Calculated properties

Within rev-vdW-DF2, Sc2Se2Te (R-3m) is found to have a V/N of 26 Å^3/atom.
Within SevenNet-0 (machine-learned potential), Ni₄SiGe₃ (Pm) is found to have a V/N of 13 Å^3/atom.
Within PET-OMAD-S (machine-learned potential), InGaSTe (Pmn2₁) (-3% uniaxial strain parallel to [100]) is found to have a V/N of 25 Å^3/atom.
HfSnO₄ (I4₁/a) (8 GPa) was studied in SevenNet-l3i5 (machine-learned potential), where its V/N equals 11 Å^3/atom.
Cd₅ZnSSe₅ (Pm) (+1.2% uniaxial strain parallel to [010]) was studied in SevenNet-l3i5 (machine-learned potential), where its V/N equals 28 Å^3/atom.
Within r²SCAN, Ti4NbN5 (R-3m) is found to have a V/N of 10 Å^3/atom.
Within PBEsol, Ta₆Mo (C2/m) (+2% uniaxial strain parallel to [010]) is found to have a V/N of 17 Å^3/atom.
SnSi₄CGe₄ (R3m) was studied in GFN1-xTB (tight binding), where its V/N equals 21 Å^3/atom.